Calculated properties

r²SCAN gives InGa2AlO6 in Cm (+0.8% biaxial strain in the (001) plane) a calculated band gap of 2.96 eV. LDA gives CoZnO₂ in P3m1, trigonal (remark: not the ground state) a volume of 11.0 Å³ per atom. GW (G0W0 from LDA) predicts that ordered Sc₀.₅In₀.₅N in P4/mmm, tetragonal (P = 1.5 GPa) has a calculated band gap of 1.11 eV. GGA-PBEsol gives NbSiC₂ in R3m, rhombohedral a resistivity times mean free path, ρλ (in the basal plane) of 14.91 10⁻¹⁶ Ω m² and a resistivity times mean free path, ρλ (along c) of 12.18 10⁻¹⁶ Ω m². LDA gives GaBN₂ in R3m, rhombohedral a calculated smallest direct gap of 3.436 eV. rev-vdW-DF2 gives Pb₃P₂As₄Cl₄ in P3m1, trigonal (P = 6 GPa) a change in volume of -15.69 %. GGA-PBEsol predicts that RuGa₂ in Fddd, orthorhombic (constrained to the RuAl₂ lattice) has a bulk modulus of 191 GPa. r²SCAN gives CoPtAl₂ in Pmc2₁, orthorhombic (remark: doubtful: it includes the strain energy of another functional's geometry) a formation energy of -0.59 eV per atom.